{"formula": "hexagonal Li3P", "case": "phosphorus-site carbon (CP)", "xc": "r2SCAN with HSE06 band edges", "zero-phonon transition energy for hole capture by the q = -1 defect [eV]": 0.99, "lattice relaxation energy for hole capture by the -1 charge state [eV]": 0.31, "mean energy of the phonons coupled to hole capture by a centre of charge -1 [meV]": 47, "lower bound on the Huang–Rhys factor S for hole capture in charge state -1": 6.6, "classical NMP hole-capture barrier (initial charge state -1) [eV]": 0.37, "E_em (radiative h⁺ capture, initial charge -1) [eV]": 0.68}
{"formula": "rhombohedral BaTiO3", "case": "barium-site copper (CuBa)", "xc": "DD-RSH-CAM", "zero-phonon transition energy for hole capture by the q = -1 defect [eV]": 3.87, "lattice relaxation energy for hole capture by the -1 charge state [eV]": 1.89, "mean energy of the phonons coupled to hole capture by a centre of charge -1 [meV]": 43, "classical NMP hole-capture barrier (initial charge state -1) [eV]": 0.52, "E_em (radiative h⁺ capture, initial charge -1) [eV]": 1.98, "photoluminescence linewidth at room temperature for recombination of a valence-band hole with the defect in charge state -1 [eV]": 0.81}